{"formula": "H absorbed interstitially beneath the Si-terminated (021) surface of C49 TiSi₂", "case": "axes a < c < b, the most weakly bound atom of an adsorbed layer of 9.8 H atoms/nm² (8 per cell), with the others left on the surface, most stable site 2.37 to 4.73 Å deep", "xc": "BEEF-vdW on rescaled rev-vdW-DF2 geometries", "remark": "the same calculation in rev-vdW-DF2 missed its lab check on pure metals; the real surface would probably be partly covered by its own adatoms; metastable, as a structure with another adatom moved lies lower", "energy with respect to surface-adsorbed H [eV]": 1.29}
{"formula": "interstitial H in the Mo(111) subsurface", "case": "H coverage 15.5 atoms/nm² (8 per cell), most weakly bound atom at its most stable subsurface site within 2.15 Å of the surface, the rest staying adsorbed", "xc": "r²SCAN+rVV10 on rescaled rev-vdW-DF2 geometries", "remark": "the same calculation in rev-vdW-DF2 missed its lab check on pure metals", "energy with respect to surface-adsorbed H [eV]": 0.78}
{"formula": "subsurface interstitial H under the Al-terminated γ-TiAl(110) surface", "case": "indices of the four-atom cell, the most weakly bound atom of an adsorbed layer of 10.2 H atoms/nm² (7 per cell), with the others left on the surface, most stable site 2.15 to 5 Å deep", "xc": "RPBE on rescaled rev-vdW-DF2 geometries", "remark": "the same calculation in rev-vdW-DF2 missed its lab check on pure metals", "energy with respect to surface-adsorbed H [eV]": 0.30}
{"formula": "interstitial H in the Ru(101̄1) subsurface", "case": "H coverage 15.1 atoms/nm² (10 per cell), most weakly bound atom at its most stable site 2.15–4.3 Å below the surface, the rest staying adsorbed", "xc": "RPBE on rescaled rev-vdW-DF2 geometries", "remark": "the same calculation in rev-vdW-DF2 missed its lab check on pure metals", "energy with respect to surface-adsorbed H [eV]": 0.72}